According to transition-state theory with Eckart tunneling on ωB97M-V//ωB97X-D3(BJ), the gas-phase protolysis Ru(acac)2(CO)2 + N2H4 → Ru(NH2NH)(acac)(CO)2 + Hacac (Hacac: acetylacetone (enol), acac: acetylacetonate) (remark: this method missed its lab check on rates) has a log10 of the reaction probability per collision (100 °C, high-pressure limit) of -17.7, a log10 of the reaction probability per collision (200 °C, high-pressure limit) of -15.1, a log10 of the reaction probability per collision (300 °C, high-pressure limit) of -13.4 and a log10 of the reaction probability per collision (400 °C, high-pressure limit) of -12.2.

At the transition-state theory with Eckart tunneling on ωB97M-V//ωB97X-D3(BJ) level, the gas-phase protolysis Ti(OH)2Cl2 + H2O → Ti(OH)3Cl + HCl (remark: this method missed its lab check on rates) shows a log10 of the reaction probability per collision (100 °C, high-pressure limit) of -8.3, a log10 of the reaction probability per collision (200 °C, high-pressure limit) of -7.5, a log10 of the reaction probability per collision (300 °C, high-pressure limit) of -6.9 and a log10 of the reaction probability per collision (400 °C, high-pressure limit) of -6.5.

According to transition-state theory with Eckart tunneling on ωB97M-V//ωB97X-D3(BJ), the homogeneous gas-phase step Hf(N(CH₃)₂)4 + CH₃ ⟶ CH₄ + Hf(CH₃NCH₂)(N(CH₃)₂)3 (remark: not checked against measurements) has a log10 of the reaction probability per collision (100 °C, high-pressure limit) of -7.8, a log10 of the reaction probability per collision (200 °C, high-pressure limit) of -7.1, a log10 of the reaction probability per collision (300 °C, high-pressure limit) of -6.5 and a log10 of the reaction probability per collision (400 °C, high-pressure limit) of -6.0.

According to transition-state theory with Eckart tunneling on ωB97M-V//ωB97X-D3(BJ), the gas-phase formation of Al(CH₃CH₂O)(CH₃)₂ and H₂ from AlH(CH₃)₂ and CH₃CH₂OH by protonolysis (remark: this method missed its lab check on rates; overstated, as the saddle lies below the reactants) has a log10 of the reaction probability per collision (100 °C, high-pressure limit) of -1.1, a log10 of the reaction probability per collision (200 °C, high-pressure limit) of -2.0, a log10 of the reaction probability per collision (300 °C, high-pressure limit) of -2.6 and a log10 of the reaction probability per collision (400 °C, high-pressure limit) of -3.0.